Computed values

Calculations on the reaction PCl3(g) → PCl2* + Cl* (dissociative adsorption; PCl2 goes to the Si adatom and Cl to the Si rest atom) at an adatom and the nearest rest atom (bare Si and bare Si) on clean (111) surface of silicon in its 2×2 adatom reconstruction (1.54 nm² cell) with transition-state theory on rev-vdW-DF2//r2SCAN+rVV10 (remark: r2SCAN+rVV10 missed its lab check on barriers) yield a log₁₀ of the rate of crossing the barrier from the gas, per free site, in s⁻¹, at p = 1 Torr and T = 400 °C of 2.3, a log₁₀ of the rate of crossing the barrier from the gas, per free site, in s⁻¹, at p = 1 Torr and T = 600 °C of 2.1, a log₁₀ of the rate of crossing the barrier from the gas, per free site, in s⁻¹, at p = 1 Torr and T = 800 °C of 2.0, a log₁₀ of the rate of crossing the barrier from the gas, per free site, in s⁻¹, at p = 1 Torr and T = 1000 °C of 1.9, a lg(k/s⁻¹), adsorbed state → TS, at 400 °C of 9.2 and a lg(k/s⁻¹), adsorbed state → TS, at 600 °C of 9.8.

Calculations on the etch step (*Ge)2(*GeH)Ge• + CF4(g) → (*Ge)2(*GeH)GeF + CF3(g) (the dangling bond taking F from CF4) on H-terminated Ge(100)-(2×1) (one H per dimer atom) (1.28 nm² cell) with transition-state theory on RPBE//r2SCAN+rVV10 (remark: r2SCAN+rVV10 missed its lab check on barriers; semilocal DFT tends to lower or remove radicals' barriers) yield a base-10 logarithm of the reaction rate in s⁻¹ per unoccupied site, starting from the gaseous reactant at 1 Torr and 25 °C of -19.6, a base-10 logarithm of the reaction rate in s⁻¹ per unoccupied site, starting from the gaseous reactant at 1 Torr and 250 °C of -9.6 and a base-10 logarithm of the reaction rate in s⁻¹ per unoccupied site, starting from the gaseous reactant at 1 Torr and 600 °C of -4.0.